First-principles data

Q: What does DFT-LDA give for a sheet of LuSbI6 (C2) (thickness 1 layer)?
A: The EA is 3.76 eV.

Task: estimate the mBEEF result for PtSeTe (C2/m).
Answer: near-Fermi-level density of states (DOS, window half-width ≈ 0.2 eV) 0.349 states/eV per atom

Task: estimate the HSE06 hybrid DFT result for the (10-11) face of Ti2Ta (P6/mmm) (slab thickness = 9.1 Å) (remark: doubtful: the cells may differ in a second way, such as a distortion that only some of them made, so their differences needn't come from the stated change).
Answer: near-Fermi-level density of states (DOS, window half-width ≈ 0.2 eV) 1.094 states/eV per atom

Q: What does DFT-LDA give for the (100) face of Sc2Co2Si (Immm) (slab thickness = 7.5 Å)?
A: The near-Fermi-level density of states (DOS, window half-width ≈ 0.2 eV) is 0.979 states/eV per atom.

Task: estimate the r²SCAN+SOC result for the (100) face of CaRh2Si2 (I4/mmm) (slab thickness = 4.0 Å) (remark: doubtful: it includes the strain energy of another functional's geometry).
Answer: surface energy γ 1.76 J m-2

Q: What does r2SCAN meta-GGA give for the (010) surface of MnFe5Al6 (Cmmm) (18.2 Å film) (remark: doubtful)?
A: The largest atomic spin magnetic moment is 3.268 μB.

Q: What does DFT (PBEsol) give for the Nb_{In} defect in zincblende InAs (F-43m) (6.25% Nb substitution)?
A: The total magnetization of the cell is 1.926 μB and the largest atomic spin magnetic moment is 1.103 μB.

Q: What does HSE06 hybrid DFT give for HgZnTe2 (Pna2_1)?
A: The computed widest band gap in the vicinity of the Fermi level is 1.012 eV and the computed HOMO-LUMO energy gap ΔE_HL is 1.012 eV.

Task: estimate the DFT (PBEsol) result for the (110) face of Mn2AgAl3 (P4/mmm) (slab thickness = 7.8 Å).
Answer: near-E_F spin polarization -12.66 % and largest atomic spin magnetic moment 2.893 μB

Task: estimate the r2SCAN meta-GGA result for the (010) face of Ba2Cu3O5 (Immm) (slab thickness = 7.9 Å).
Answer: mean nearest-neighbour distance 2.023 Å, height difference between the highest and lowest nuclei in the film 6.365 Å and shortest interatomic distance d_min 1.795 Å

Task: estimate the DFT (PBEsol) result for a (010) film of Ca2PbSnO6 (about 12 Å thick (on the ordered crystal's own axes), with Se for the outermost O).
Answer: EA 5.53 eV

Task: estimate the r²SCAN+rVV10 result for Ru substituting for Rh (site 2 of 2) in Rh4CuAl5 (P4/mmm) (1 in 16).
Answer: near-Fermi-level density of states (DOS, window half-width ≈ 0.4 eV) 0.217 states/eV per atom